According to CCSD(T)//ωB97X-D3(BJ), the gas-phase dissociative ionization e⁻ + SnMe2I → SnMeI + CH3⁺ + 2 e⁻ (remark: not checked against measurements) has a thermochemical reaction threshold ΔE(0 K) of 11.17 eV.
At the ωB97M-V/SMD//B3LYP-D4 with no outer waters level, Ni(CH$_{4}$N$_{2}$O)(H$_{2}$O)$_{5}$²⁺ (aq) (octahedral, triplet, ligand bound by 1 carbonyl O; ligand, in any protonation state: urea) shows a highest occupied MO energy of -10.383 eV, a lowest virtual orbital energy ε$_{L}$ (possibly a diffuse state) of 0.385 eV, a continuum solvation energy of -835.2 kJ mol⁻¹ and a dipole moment (origin at the center of mass) of 3.48 D.
According to DLPNO-CCSD(T)/CBS//B3LYP-D4 plus ωB97M-V/SMD solvation with no outer waters and a literature proton hydration energy, H$_{2}$O uptake by the [SiF$_{3}$(OH)$_{2}$]⁻ anion in aqueous solution yielding the [SiF$_{3}$(OH)$_{3}$]²⁻ dianion and H⁺ (remark: the same calculation in ωB97M-V/SMD missed its lab check; the method's mean absolute error on like measurements is 4.4 log units) has a pK_a at 25 °C of 23.7.
According to ωB97M-V/SMD//B3LYP-D4, H$_{3}$PO$_{4}$-promoted Si–N hydrolysis of the silicon nitride model cluster SiF$_{3}$-NH$_{2}$ in water (3 additional explicit water molecules, 1 M etchant, associative mechanism) (remark: this method missed its lab check; in ωB97M-V/SMD it lies below a neighboring minimum, so is no barrier from that side) has a Gibbs free energy change from the isolated reactants to the second transition state (involving 2 H transfers) at 25 °C of 24.1 kJ mol⁻¹.